## La6SbAs3P2 [C2/m]
r2SCAN+rVV10 results
average QTAIM atomic volume of La: 23.1 Å^3
average QTAIM atomic volume of Sb: 41.1 Å^3
average QTAIM atomic volume of As: 36.0 Å^3
average QTAIM atomic volume of P: 34.6 Å^3

## Ti2NbMo [C2/m]
r2SCAN meta-GGA results
average QTAIM atomic volume of Ti: 13.6 Å^3
average QTAIM atomic volume of Nb: 19.9 Å^3
average QTAIM atomic volume of Mo: 20.5 Å^3

## Fe7SnN2 [P4/mmm]
r2SCAN meta-GGA results
average QTAIM atomic volume of Fe: 11.3 Å^3
average QTAIM atomic volume of Sn: 18.9 Å^3
average QTAIM atomic volume of N: 8.7 Å^3

## Rb6SeI2Br2 [C2/m]
r2SCAN+rVV10 results
average QTAIM atomic volume of Rb: 30.7 Å^3
average QTAIM atomic volume of Se: 55.7 Å^3
average QTAIM atomic volume of I: 64.2 Å^3
average QTAIM atomic volume of Br: 49.4 Å^3